BiIn₂GaS₆ (No. 11), tin atom occupying an indium lattice site, 2e Wyckoff site, (x, y, z) = (0.45, 0.25, 0.36) by HSE06 (remark: further charges may be stable) → transition level above valence band (+1/-1) 2.07 eV, transition level below conduction band (+1/-1) 0.65 eV
BaMo2TeO9 (P21), (001) surface, ending in Ba over O by r2SCAN → outer atoms move out from slab middle (Ba) -0.41 Å